{"compound": "antifluorite Rh₂P", "method": "LDA", "theoretical energy band gap [eV]": 0.00, "experimental value": "band gap 0 eV (C1, a metal, no gap)"}